Computed values

orthorhombic K3NpO6H2 (Pccn); HSE; theoretical least direct gap 3.52 eV; theoretical band gap with spin-orbit coupling 3.17 eV; theoretical least direct gap with spin-orbit coupling 3.17 eV
FrSmZnSe3 (Cmcm); HSE (remark: 4f levels left out); theoretical least direct gap 2.91 eV; theoretical band gap with spin-orbit coupling 2.79 eV; theoretical least direct gap with spin-orbit coupling 2.79 eV
monoclinic ScAuTe2 (P2_1/c); r2SCAN+rVV10; theoretical least direct gap 0.70 eV; theoretical band gap with spin-orbit coupling 0.57 eV
orthorhombic CaLi3P2 (Immm); HSE; theoretical least direct gap 1.81 eV; theoretical band gap with spin-orbit coupling 1.53 eV
tetragonal CeMnAs2O8 (I-4m2); HSE; theoretical least direct gap 2.77 eV
monoclinic SnFeLi4O6 (C2); HSE; theoretical least direct gap 1.74 eV; theoretical band gap with spin-orbit coupling 1.52 eV
monoclinic Cs6H3Br2Cl (C2/m); HSE; theoretical least direct gap 4.16 eV; theoretical band gap with spin-orbit coupling 4.09 eV
monoclinic TiZnAs2O6 (Cm); HSE; theoretical least direct gap 4.34 eV; theoretical band gap with spin-orbit coupling 4.15 eV
CeMn2SnO6 (R3); HSE; theoretical least direct gap 2.48 eV; theoretical band gap with spin-orbit coupling 2.38 eV
triclinic V6Cu7O19 (P-1); HSE; theoretical least direct gap 1.69 eV
Na2CeF6 (P321); HSE; theoretical least direct gap 4.49 eV; theoretical band gap with spin-orbit coupling 4.33 eV; theoretical least direct gap with spin-orbit coupling 4.34 eV
monoclinic Ga4SiSe7 (Pc); HSE; theoretical least direct gap 2.37 eV; theoretical band gap with spin-orbit coupling 2.32 eV
monoclinic WBaF5 (C2/c); HSE; theoretical least direct gap 3.10 eV
orthorhombic PtFe2O6 (Pnnm); HSE; theoretical least direct gap 0.62 eV
Sr2BiGaO6 (P21/c); HSE; theoretical least direct gap 2.00 eV; theoretical band gap with spin-orbit coupling 2.00 eV; theoretical least direct gap with spin-orbit coupling 2.02 eV
Li2V3SbO8 (R-3m); HSE; theoretical least direct gap 3.01 eV; theoretical band gap with spin-orbit coupling 3.00 eV
orthorhombic PbK2Cl4 (Pbam); HSE; theoretical least direct gap 4.72 eV; theoretical band gap with spin-orbit coupling 3.77 eV; theoretical least direct gap with spin-orbit coupling 4.15 eV
monoclinic UTe2Cl2 (C2/m); HSE; theoretical least direct gap 0.72 eV
triclinic SnK4O4 (P-1); HSE; theoretical least direct gap 4.07 eV; theoretical band gap with spin-orbit coupling 4.01 eV; theoretical least direct gap with spin-orbit coupling 4.07 eV
Ba3MnNpS6 (R-3c); r2SCAN+rVV10; theoretical least direct gap 0.50 eV; theoretical band gap with spin-orbit coupling 0.59 eV
CoRhIO6 (P-31c); r²SCAN; theoretical least direct gap 1.35 eV; theoretical band gap with spin-orbit coupling 1.13 eV
hexagonal Mo2K3Br9 (P6_3/m); HSE; theoretical least direct gap 3.29 eV
monoclinic FeNa3B4O9 (P2_1/m); HSE; theoretical least direct gap 4.53 eV
tetragonal PtAg2F6 (P4_2/mnm); HSE; theoretical least direct gap 3.44 eV; theoretical band gap with spin-orbit coupling 3.35 eV; theoretical least direct gap with spin-orbit coupling 3.45 eV